DFT results

Compound	Space group	System	Theory	Remark	Result
Ta3V2CN4	P-6m2	-	r2SCAN-L	-	density of states within about 0.2 eV of the Fermi energy 0.401 states/eV per atom
AlSnS2	R-3m	-	AM05	-	density of states within about 0.2 eV of the Fermi energy 0.176 states/eV per atom; mean Fermi velocity ⟨vF⟩ 8.683 10⁵ m/s
AuSnBi	#216	-	HSE06	doubtful	density of states within about 0.2 eV of the Fermi energy 0.304 states/eV per atom
Lu2ZnSb	Amm2	-	LDA (VWN)	-	density of states within about 0.2 eV of the Fermi energy 0.635 states/eV per atom; mean Fermi velocity ⟨vF⟩ 3.769 10⁵ m/s
Nb2V2C3	#160	-	r2SCAN	-	density of states within about 0.2 eV of the Fermi energy 0.551 states/eV per atom
Sr2Ir2InSi	#99	-	r2SCAN	-	density of states within about 0.2 eV of the Fermi energy 0.460 states/eV per atom; free-carrier plasma energy averaged over all directions 3.034 eV; ab-plane unscreened plasma frequency 3.043 eV; ωp ∥ c 3.015 eV; mean ρ0 × λ over crystal directions 23.28 10⁻¹⁶ Ω m²; bulk resistivity × MFP, basal plane 22.88 10⁻¹⁶ Ω m²
TaSe2	#166	+1.12% shear strain between [1-100] and [11-20]	optB88-vdW	-	density of states within about 0.2 eV of the Fermi energy 0.569 states/eV per atom; mean Fermi velocity ⟨vF⟩ 4.725 10⁵ m/s
TaPdGe	#187	-	HSE06	-	density of states within about 0.2 eV of the Fermi energy 0.563 states/eV per atom